Calculated properties

Calculations on Cr7Si (I4/mmm) with r²SCAN yield a N(E) within ~0.2 eV of EF of 0.624 states/eV per atom.
Calculations on Ti6NiAl (Pm-3) with PBEsol yield a N(E) within ~0.2 eV of EF of 1.332 states/eV per atom, a shear modulus (VRH average) of 38.12 GPa, an isotropic Young's modulus in the Voigt–Reuss–Hill (VRH) scheme of 104.1 GPa, an elastic constant C11 of 210.7 GPa, an elastic constant C12 of 87.57 GPa and an elastic constant C44 of 27.37 GPa.
With PBEsol+SOC, we obtain for Y3SiC (Pm-3m) a N(E) within ~0.2 eV of EF of 0.430 states/eV per atom.
Calculations on Mn2B (I4/mcm) (-3% uniaxial strain along [100]) with SCAN yield a N(E) within ~0.2 eV of EF of 0.802 states/eV per atom.
Calculations on HfInTe2 (R-3m) (on the lattice of HfInSe2) with LDA yield a N(E) within ~0.2 eV of EF of 0.474 states/eV per atom and an average vF of 6.729 10⁵ m/s.
Calculations on Ta2GaSi (P63/mmc) with WC yield a N(E) within ~0.2 eV of EF of 0.557 states/eV per atom.
Calculations on AgVS2 (P63/mmc) with PBEsol yield a N(E) within ~0.2 eV of EF of 0.471 states/eV per atom.
With PBEsol, we obtain for ZrPd2Cu (I4/mmm) (-3% biaxial strain in the (110) plane) a N(E) within ~0.2 eV of EF of 0.383 states/eV per atom, an average vF of 5.174 10⁵ m/s, an energy relative to the unstrained structure of 31.13 meV atom⁻¹ and an average in-plane normal stress (+ tensile, − compressive) of -11.00 GPa.
With PBEsol, we obtain for χ-WCo3 (+1.6% biaxial strain in the (10-10) plane) a N(E) within ~0.2 eV of EF of 0.752 states/eV per atom, a spin polarisation in the vicinity of the Fermi level of -5.46 %, a maximum site-projected spin moment of 0.356 Bohr magnetons and an average in-plane normal stress (+ tensile, − compressive) of 8.972 GPa.
Calculations on V2Mn3CoGa2 (R3m) with PBEsol yield a N(E) within ~0.2 eV of EF of 0.501 states/eV per atom, a spin polarisation in the vicinity of the Fermi level of -73.94 % and a maximum site-projected spin moment of 1.209 Bohr magnetons.
Calculations on MgCoIr2B (P4/mmm) with PBEsol yield a N(E) within ~0.2 eV of EF of 0.698 states/eV per atom.
With LDA, we obtain for RuAl2 (Fm-3m) (on the lattice of PtAl2) a N(E) within ~0.2 eV of EF of 0.425 states/eV per atom, an average vF of 7.443 10⁵ m/s, a shear modulus (VRH average) of 40.82 GPa, an isotropic Young's modulus in the Voigt–Reuss–Hill (VRH) scheme of 108.8 GPa, an elastic constant C11 of 164.3 GPa and an elastic constant C12 of 79.79 GPa.
Calculations on PdIn2 (Fm-3m) with r²SCAN yield a N(E) within ~0.2 eV of EF of 0.359 states/eV per atom, an average vF of 12.27 10⁵ m/s, a shear modulus (VRH average) of 27.45 GPa, an isotropic Young's modulus in the Voigt–Reuss–Hill (VRH) scheme of 74.70 GPa, an elastic constant C11 of 123.3 GPa and an elastic constant C12 of 72.48 GPa.
Calculations on delta′-NbN (P63/mmc) (at 1.5 GPa) with r²SCAN yield a N(E) within ~0.2 eV of EF of 0.307 states/eV per atom and an average vF of 4.329 10⁵ m/s.
Calculations on VFeNi2 (P4/mmm) with LDA (remark: doubtful) yield a N(E) within ~0.2 eV of EF of 0.829 states/eV per atom, an average vF of 1.857 10⁵ m/s, a spin polarisation in the vicinity of the Fermi level of -80.82 % and a maximum site-projected spin moment of 1.234 Bohr magnetons.
With LDA, we obtain for TiRuRhAl (F-43m) (+2.4% biaxial strain in the (110) plane, other dimensions held) a N(E) within ~0.2 eV of EF of 0.080 states/eV per atom, an energy relative to the unstrained structure of 25.37 meV atom⁻¹ and an average in-plane normal stress (+ tensile, − compressive) of 11.95 GPa.
Calculations on Hf2Si (I4/mcm) (-3% uniaxial strain along [100]) with HSE06 yield a N(E) within ~0.2 eV of EF of 0.281 states/eV per atom.
With rSCAN, we obtain for Pb2NbTaO6 (P4/mmm) (at 12 GPa) a N(E) within ~0.2 eV of EF of 0.392 states/eV per atom.
Calculations on β-ZrSi (Cmcm) (-1% uniaxial strain along [001]) with OFR2 yield a N(E) within ~0.2 eV of EF of 0.269 states/eV per atom and an average vF of 4.880 10⁵ m/s.
With PBEsol, we obtain for RbSbV2O6 (I-42m) (at 3 GPa) a N(E) within ~0.2 eV of EF of 0.411 states/eV per atom, a spin polarisation in the vicinity of the Fermi level of -2.25 % and a maximum site-projected spin moment of 0.203 Bohr magnetons.
With WC, we obtain for TiNb2Ir4Al (R-3m) a N(E) within ~0.2 eV of EF of 0.750 states/eV per atom.
Calculations on La2NiCuGe2 (P-6m2) (-1% biaxial strain in the (0001) plane) with BEEF-vdW yield a N(E) within ~0.2 eV of EF of 0.504 states/eV per atom.
Calculations on MnCo2Ge (Fm-3m) with MS-PBEl yield a N(E) within ~0.2 eV of EF of 0.333 states/eV per atom, an average vF of 4.894 10⁵ m/s, a spin polarisation in the vicinity of the Fermi level of 97.43 % and a maximum site-projected spin moment of 3.130 Bohr magnetons. As measured, it has an ordered moment of 3.6 μB (L21, for Mn).
With PBEsol, we obtain for MgCeRu2P2 (P-3m1) a N(E) within ~0.2 eV of EF of 0.998 states/eV per atom.